Computed values

BiZn2Y5 (#140), Zr on the Y site (14-fold site), 1 of 20 replaced / PBEsol / electronic DOS in a window of about ±0.4 eV centered on the Fermi energy 0.988 states/eV per atom
Ge4SeTe3 (#8) / HSE06 / calculated max. energy gap near EF 0.694 eV / calculated gap between the highest occupied and lowest unoccupied levels 0.694 eV
VNbC (#156) / LDA / electronic DOS in a window of about ±0.4 eV centered on the Fermi energy 0.653 states/eV per atom
RbAlS2 (Ama2), (110) surface, 10.5 Å film / r2SCAN / E_vac − E_CBM 2.53 eV
FeZnPO5 (#2), neutral vacant Fe site (site 1 of 2), periodic cell with 32 atoms / HISS / calculated max. energy gap near EF 2.262 eV / calculated gap between the highest occupied and lowest unoccupied levels 2.262 eV / total spin moment ms of the cell 4 μ_B / maximum local spin moment 3.563 μ_B
Zn8RhMg3 (#8), neutral vacant Zn site (site 3 of 4), 36 atoms per supercell, pure elements as reference / PET-MAD-S 1.6 (machine-learned potential) (remark: doubtful: a label or description may not fit the structure that was computed) / energy of formation 0.48 eV
MnGdCsSe3 (#63), neutral vacant Se site (next to 2 Mn), periodic cell with 36 atoms / B3PW91 (remark: not the ground state; doubtful: the run may have ended in a false, metastable or unconverged electronic or spin state) / calculated max. energy gap near EF 1.084 eV / total spin moment ms of the cell 70 μ_B
Pb2STe (#12) / HSE06 / calculated energy band gap 1.04 eV
Ca2CuO2Cl2 (I4/mmm), (100) surface, 3.8 Å film / r2SCAN / ⟨dNN⟩ 2.258 Å / distance between the top and bottom atomic planes of the slab 3.731 Å / separation of the closest pair of atoms 1.912 Å
(1 1 0)-oriented RhMnTe surface (#216), 6.4 Å thick / WC (remark: doubtful: it includes the strain energy of another functional's geometry) / surface energy 1.14 J/m²
AlZr3Hf2 (#38) / PBEsol / ΔHf -0.13 eV atom⁻¹
Sn3Y2Sb (#141), neutral vacant Sn site (12-fold site), 24 atoms per supercell, pure elements as reference / PET-OMAD-S (machine-learned potential) / energy of formation 1.58 eV
Ta2Mo3 (P4/mmm) / HSE12s / calculated energy band gap 0.00 eV
Nb2Te (#12) / HISS / calculated energy band gap 0.00 eV
BeRbCl3 (#12), F on the Cl site (4-fold site), 1 of 18 replaced / HSE06 / calculated max. energy gap near EF 6.846 eV / calculated gap between the highest occupied and lowest unoccupied levels 6.846 eV
Nb2Ir2In (P4/mbm), (100) surface, 3.8 Å film / rev-vdW-DF2 / vacuum work function 4.63 eV
Y2GeCl2 (#166) / SevenNet-0+D3(BJ) (machine-learned potential) / V/N 24.8 Å3/atom
SnPd5Te2, sheet / r2SCAN / electronic DOS in a window of about ±0.4 eV centered on the Fermi energy 0.426 states/eV per atom
(1 1 0)-oriented SrPS4 surface (#2), 10.8 Å thick / HSE12 / calculated energy band gap 3.77 eV
(1 0 1)-oriented TiZr2O6 surface (#136), 8.5 Å thick / HISS (remark: doubtful: it includes the strain energy of another functional's geometry) / surface energy 1.29 J/m²
MoTaSe4 (#51) / LDA / electronic DOS in a window of about ±0.4 eV centered on the Fermi energy 0.581 states/eV per atom
ZnInAsSe (R3m), (11-20) surface, 8.3 Å film / HSE06 / ⟨dNN⟩ 2.488 Å / distance between the top and bottom atomic planes of the slab 7.138 Å / separation of the closest pair of atoms 2.435 Å
Ti8CdCu3 (C2/m) / PBEsol / electronic DOS in a window of about ±0.4 eV centered on the Fermi energy 0.903 states/eV per atom
Tl2MgCl4 (#12), O on the Cl site (2-fold site), doped with 12.5% oxygen / HSE06 / calculated max. energy gap near EF 2.458 eV / calculated gap between the highest occupied and lowest unoccupied levels 2.458 eV / total spin moment ms of the cell 1 μ_B / maximum local spin moment 0.854 μ_B
FeNb2O6 (C2/m), (001) surface, 11.9 Å film / PBEsol / vacuum work function 3.42 eV
Bi4Ni3CoZr4 (#215) / MACE-MPA-0 (machine-learned potential) / isotropic shear modulus μ (Hill approximation) 56.70 GPa / modulus of elasticity (Hill average) 147.7 GPa / highest Gamma-point phonon wavenumber of the calculated cell 224.2 cm^-1 / energy relative to the composition-weighted average of ZrNiBi and ZrCoBi in their F-43m forms -4.606 meV/atom / Poisson's ratio (Voigt–Reuss–Hill average) 0.302 / longitudinal sound velocity vl (polycrystalline) 4.528 km s⁻¹
double perovskite dicesium sodium yttrium hexachloride / r2SCAN / a-axis length 10.75 Å [expt.: a = 10.732 Å (elpasolite (cubic K2NaAlF6 type), powder X-ray diffraction)]
L12 Rh3Ta, W on the Rh site, 1 of 24 replaced / PBEsol / ΔE_sub 1.24 eV
(10-10)-oriented Na3Sr3Sb2Bi surface (#189), 21.3 Å thick / HSE06 / ionization potential 3.03 eV
Ir6Zr2B (#225) / PBEsol / electronic DOS in a window of about ±0.4 eV centered on the Fermi energy 0.380 states/eV per atom
lanthanum orthovanadate (LaVO4) (#88), (0 0 1) face, 11.9 Å thick / HISS (remark: doubtful: it includes the strain energy of another functional's geometry) / surface energy 0.69 J/m²
Co4NbTi3Si4 (#6) / MACE-MPA-0 (machine-learned potential) / speed of sound (shear waves, polycrystal) 3.125 km s⁻¹ / Debye temperature from elastic wave velocities 427.6 K